Simulation summary

r2SCAN ΔSCF on r2SCAN+rVV10 geometries run on MgO(100) (clean surface), surface Mg atom (bonded to 5 O, and to O of the adsorbate; 0.1 Å above the adsorbate-free surface's top heavy atom; one of 2 alike) beside intact adsorbed acetylacetone (enol), 0.71 nm⁻² coverage (remark: at best metastable, as a reacted form is lower) finished: ΔBE(Mg 2p3/2) vs. the substrate peak = 0.57 eV, initial-state Mg 2p3/2 chemical shift referenced to the substrate signal = 0.38 eV, final-state contribution to the Mg 2p3/2 core-level shift relative to the substrate peak = 0.19 eV